{"formula": "Al8C3N4", "sg": "R-3m", "case": "H_C defect (4-fold site), 1/9 substitution", "xc": "r2SCAN+D3(BJ)", "substitution energy [eV]": 1.37}
{"formula": "magnesium nitride", "sg": "Ia-3", "case": "Cr_Mg defect, 1/24 substitution", "xc": "SCAN+rVV10", "remark": "doubtful: it includes the strain energy of another functional's geometry", "substitution energy [eV]": 1.88}
{"formula": "Ta2Mo intermetallic", "sg": "P4/nmm", "case": "Mn_Mo defect, 1/8 substitution", "xc": "DFT (PBEsol)", "substitution energy [eV]": 0.43}
{"formula": "manganese iron silicide (MnFeSi4)", "sg": "P4/mmm", "case": "Pb_Si defect (next to 4 Mn and 1 Si), 1/36 substitution", "xc": "r2SCAN+rVV10", "remark": "doubtful: it includes the strain energy of another functional's geometry", "substitution energy [eV]": 2.83}
{"formula": "B4N3P", "sg": "Amm2", "case": "Si_P defect, 1/8 substitution", "xc": "MS-B86bl", "remark": "doubtful: it includes the strain energy of another functional's geometry", "substitution energy [eV]": 2.75}
{"formula": "hafnium zirconium molybdenum nitride (HfZr4MoN6)", "sg": "P3m1", "case": "W_Zr defect (site 1 of 4), 1/16 substitution", "xc": "DFT (PBEsol)", "substitution energy [eV]": 2.73}
{"formula": "Ge3SiC4", "sg": "Pm", "case": "Ga substituting for Si, 1 in 4", "xc": "PET-OMAD-S (machine-learned potential)", "substitution energy [eV]": -0.05}
{"formula": "cesium monouranate", "sg": "I4/mmm", "case": "Nb_U defect, 1/5 substitution", "xc": "HSE06 hybrid DFT", "remark": "doubtful: it includes the strain energy of another functional's geometry", "substitution energy [eV]": 6.22}
{"formula": "WMoAl10", "sg": "P312", "case": "Sn substituting for Al (site 1 of 5), 1 in 30", "xc": "DFT (PBEsol)", "substitution energy [eV]": 1.13}
{"formula": "Pd7In", "sg": "Fm-3m", "case": "Ag substituting for In, 1 in 4", "xc": "HSE06 hybrid DFT", "substitution energy [eV]": 2.25}
{"formula": "ZnTe", "sg": "P6422", "case": "Mg substituting for Zn, 1 in 12", "xc": "DFT-LDA", "remark": "doubtful: it includes the strain energy of another functional's geometry", "substitution energy [eV]": -0.82}
{"formula": "strontium hafnate", "sg": "R-3c", "case": "Sb_Hf defect, 1/6 substitution", "xc": "r2SCAN+D3(BJ)", "remark": "doubtful: it includes the strain energy of another functional's geometry", "substitution energy [eV]": 8.19}